Computed values

A C atom (bonded to O and Co; one of 4 alike) of intact adsorbed dicobalt hexacarbonyl tert-butylacetylene on Ir(111), with a quarter layer of O in fcc hollows (2×2) (coverage 0.98 per nm²) was studied in r²SCAN on r²SCAN+rVV10 geometries (remark: at best metastable, as a reacted form is lower), where its Bader charge on C in the ground state equals 1.01 e and its initial-state ΔBE(C 1s) range across like atoms (max − min) equals 0.09 eV.
A C atom (bonded to 2 H, C and Si) of intact adsorbed Si(nPr)(OMe)3 on adsorbate-free Ru (0001) facet (coverage 0.63 per nm²) was studied in r²SCAN on r²SCAN+rVV10 geometries, where its Bader charge on C in the ground state equals -0.71 e, its QTAIM charge of C in the presence of the core hole, including the hole's charge equals -1.41 e and its ΔN_Bader of the adsorbate (core-hole state minus ground state, overestimates charge transfer) equals 0.37.
Within r²SCAN on r²SCAN+rVV10 geometries, a C atom (in C2H5Zn; bonded to 3 H and C) of the adsorbed product of the step ZnEt2 → ZnEt* + Et* on adsorbate-free Ag (111) facet (coverage 0.87 per nm²) (remark: the product may have lower forms; a charge-transfer final state, so the main line may lie higher) is found to have a QTAIM charge of C in the presence of the core hole, including the hole's charge of -1.09 e and a ΔN_Bader of the adsorbate (core-hole state minus ground state, overestimates charge transfer) of 0.56.
A C atom (in C8H10O2Ru; bonded to 3 H and C; one of 2 alike) of the adsorbed product of the step Ru(dmbd)(CO)3 → Ru(dmbd)(CO)2* + CO* (dmbd = 2,3-dimethylbutadiene) on adsorbate-free W (110) facet (coverage 0.88 per nm²) was studied in r²SCAN on r²SCAN+rVV10 geometries (remark: the product may have lower forms), where its Bader charge on C in the ground state equals 0.05 e, its QTAIM charge of C in the presence of the core hole, including the hole's charge equals -1.14 e and its ΔN_Bader of the adsorbate (core-hole state minus ground state, overestimates charge transfer) equals 0.68.
A C atom (in C5HF6O2; bonded to O and 2 C; one of 2 alike) of reacted hexafluoroacetylacetone (enol) (split into C5HF6O2 (on Hf) and H (on O)) on amine-functionalized monoclinic HfO₂(001) bearing 3.8 bridging NH₂ and 3.8 bridging OH groups per square nanometer (coverage 0.95 per nm²) was studied in r²SCAN on r²SCAN+rVV10 geometries (remark: the surface is metastable, as it has a lower form; other products may be lower; less sure, as electrons probably drifted into a level that the hole pulls down), where its QTAIM charge of C in the presence of the core hole, including the hole's charge equals -0.20 e and its ΔN_Bader of the adsorbate (core-hole state minus ground state, overestimates charge transfer) equals 0.20.
Within r²SCAN on r²SCAN+rVV10 geometries, a C atom (in CO2; bonded to 2 O, and to N of the surface) of reacted CO2 (turned into CH2NO2 (with NH2 from the slab, on Al)) on (3NH₂ + NH₃)/AlN(0001) with one adsorbate on each top-layer Al (coverage 1.00 per nm²) (remark: the slab has an unscreened polarization field; other products may be lower) is found to have a Bader charge on C in the ground state of 2.15 e.